Calculated properties

[PBEsol] ordered Al0.75In0.25As0.25Sb0.75 in Pm, No. 6: volume per atom = 28.8 Å^3/atom
[PBEsol] ordered In0.4Al0.6P in Imm2, No. 44: volume per atom = 22.3 Å^3/atom
[PBE+D3(BJ)] MgSbSe3 in R-3, No. 148: volume per atom = 25.8 Å^3/atom
[PBE] RuCoAl4 in R-3m, No. 166: volume per atom = 16.0 Å^3/atom